Li2CuF6 [Pnnm]; r²SCAN; average atomic basin volume of lithium from Bader analysis: 3.0 Å^3; average atomic basin volume of copper from Bader analysis: 6.3 Å^3; average atomic basin volume of fluorine from Bader analysis: 13.9 Å^3
AgCoSe2O6 [#33]; r²SCAN+U; average atomic basin volume of silver from Bader analysis: 17.3 Å^3; average atomic basin volume of cobalt from Bader analysis: 7.3 Å^3; average atomic basin volume of selenium from Bader analysis: 13.3 Å^3; average atomic basin volume of oxygen from Bader analysis: 13.0 Å^3
Ni2LaCa [#160]; r²SCAN+rVV10; average atomic basin volume of calcium from Bader analysis: 20.0 Å^3; average atomic basin volume of lanthanum from Bader analysis: 39.6 Å^3; average atomic basin volume of nickel from Bader analysis: 21.2 Å^3
Co2NbTi5Zr2 [#127]; r²SCAN; average atomic basin volume of zirconium from Bader analysis: 19.9 Å^3; average atomic basin volume of titanium from Bader analysis: 12.9 Å^3; average atomic basin volume of niobium from Bader analysis: 26.2 Å^3; average atomic basin volume of cobalt from Bader analysis: 20.0 Å^3
IrNiYGe2 [#119]; r²SCAN; average atomic basin volume of yttrium from Bader analysis: 15.2 Å^3; average atomic basin volume of nickel from Bader analysis: 13.3 Å^3; average atomic basin volume of iridium from Bader analysis: 21.6 Å^3; average atomic basin volume of germanium from Bader analysis: 17.0 Å^3
CuAg2CaF6 [#14]; r²SCAN+U; average atomic basin volume of silver from Bader analysis: 19.0 Å^3; average atomic basin volume of calcium from Bader analysis: 11.3 Å^3; average atomic basin volume of copper from Bader analysis: 8.8 Å^3; average atomic basin volume of fluorine from Bader analysis: 13.2 Å^3
ReCs2Br5Cl [#107]; r²SCAN+rVV10; average atomic basin volume of cesium from Bader analysis: 36.2 Å^3; average atomic basin volume of rhenium from Bader analysis: 14.7 Å^3; average atomic basin volume of bromine from Bader analysis: 35.3 Å^3; average atomic basin volume of chlorine from Bader analysis: 31.3 Å^3
Sn4AuTe5 [#139]; r²SCAN+rVV10; average atomic basin volume of gold from Bader analysis: 25.3 Å^3; average atomic basin volume of tin from Bader analysis: 24.8 Å^3; average atomic basin volume of tellurium from Bader analysis: 34.4 Å^3